First-principles data

formula & space group & theory & remark & E_form [eV/atom] \\
\hline
RbBe2BO3F2 & R32, rhombohedral & SevenNet-l3i5 (machine-learned potential) & - & -2.87 \\
Na2Zn2CTe & Pmm2 & PET-OMat-S (machine-learned potential) & - & 0.05 \\
Ba2NiGaF9 & P2_1, monoclinic & PBE+U & - & -3.42 \\
Hf2TiO6 & Immm, orthorhombic & DFT (r2SCAN) & doubtful: it includes the strain energy of another functional's geometry & -3.47 \\
HfCoSi2 & Pmmm & DFT (PBE) & - & -0.35 \\
Hf3Fe6Sn2C & P-3m1, trigonal & DFT (PBEsol) & - & 0.11 \\
Lu4Y2O9 & R3, rhombohedral & MACE-MPA-0 (machine-learned potential) & - & -3.73 \\
BiSbSe3 & Cc, monoclinic & PET-OMAD-S (machine-learned potential) & doubtful: it relaxed to a cell whose proportions differ from the given one's by over 8% & -0.23 \\
Ta2WSi6 & C222, orthorhombic & r2SCAN+rVV10 & doubtful: it includes the strain energy of another functional's geometry & -0.39 \\
SbFeNi2O6 & R3, rhombohedral & WC & doubtful: it includes the strain energy of another functional's geometry & -1.11 \\
Mo2TiN3 & P2/m, monoclinic & PET-OMAD-S (machine-learned potential) & - & -0.83 \\
InGa2Sb2As & P3m1, trigonal & DFT (PBEsol) & - & -0.11 \\
Mo3WSi8 & Immm & DFT (PBE) & - & -0.46 \\
TaMoCN & P-6 & SCAN & doubtful: it includes the strain energy of another functional's geometry & -0.49 \\
NbSn3S7Se & P3m1 & rev-vdW-DF2 & - & -0.61 \\
AgAs2 & I4/mmm & DFT (r2SCAN) & doubtful: it includes the strain energy of another functional's geometry & 0.30 \\